Simulation summary

With r²SCAN, we obtain for tantalum substituting for gallium (site 2 of 2) in monoclinic digallium trisulfide (1 of 12 replaced) a lattice parameter a of 11.34 angstrom, a b of 6.511 angstrom, a c-axis length of 7.106 angstrom, an avg. dopant–NN distance (4 neighbors) of 2.372 angstrom and a change in average atomic volume of 2.110 %.